The point defect In_Co in CsCl-type CoSi [#221] (1 in 16) was studied in GGA-PBEsol, where its near-Fermi-level density of states (DOS, window half-width ≈ 0.4 eV) equals 0.741 states/eV per atom, its spin polarisation near the Fermi level equals -20.94 %, its cell spin magnetic moment equals 4.438 μ_B and its largest local magnetic moment (spin contribution) equals 0.484 μ_B. Sb substituting for Pd (site 2 of 2) in TiAl3-type Pd3In [I4/mmm] (4.17% Sb) was studied in r²SCAN, where its a equals 4.057 angstrom, its lattice constant c equals 7.900 angstrom, its average nearest-neighbor distance at the 12-coordinate dopant site equals 2.875 angstrom and its relative variation of the volume per atom equals 1.660 %. Within HSE, a thin film exposing the (100) face of Ta4WC5 (about 14 Å thick ({211} on the underlying cubic axes), with Nb for the outermost Ta) is found to have a calculated energy gap of 0.00 eV. The neutral point defect V_Ag in PtAgF6 [#163] (48-atom cell, from the pure elements) was studied in r²SCAN+SOC, where its ΔEf equals 2.80 eV. The point defect Cl_O (3-fold site) in Na2CoSnO4 [#10] (1 in 16) was studied in GGA-PBEsol, where its cell spin magnetic moment equals 11.06 μ_B and its largest local magnetic moment (spin contribution) equals 2.434 μ_B. The (101) surface of TaW4Mo5 [P4/mmm] (6.2 Å film) was studied in HSE, where its calculated energy gap equals 0.00 eV. Within SCAN+rVV10, Ag2TeI4 (100) [#87] (12.0 Å film) is found to have an E_vac − E_VBM of 6.26 eV. Within HSE12, NaAuGe [Imm2] is found to have a near-Fermi-level density of states (DOS, window half-width ≈ 0.4 eV) of 0.221 states/eV per atom.